Simulation summary

When the (140) surface of Ta2NbCo3Si3 (Amm2) is calculated with r2SCAN, the surface energy per unit area is 2.5 J/m². We ran r2SCAN on the (101) surface of Co2SiP (P21/c) (no spin) and found that its surface energy per unit area is 2.0 J/m². We ran r2SCAN on an Ag2BiBrClF3(001) slab (P-1) and found that its surface energy per unit area is 0.2 J/m². When an In2Se(01-12) slab (P-3m1) is calculated with r²SCAN+rVV10, the surface energy per unit area is 0.4 J/m². We ran r²SCAN+rVV10 on the (11-20) surface of In2(CN2)3 (R-3c) and found that its surface energy per unit area is 0.7 J/m². We ran r²SCAN+rVV10 on an Al7P5Se3(01-11) slab (P3m1) and found that its surface energy per unit area is 1.0 J/m². We ran r²SCAN+rVV10 on the (201) surface of Zr2S (Pnma) and found that its surface energy per unit area is 1.7 J/m². We ran r2SCAN on a LuAlO3(122) slab (P2_1/m) and found that its surface energy per unit area is 1.4 J/m².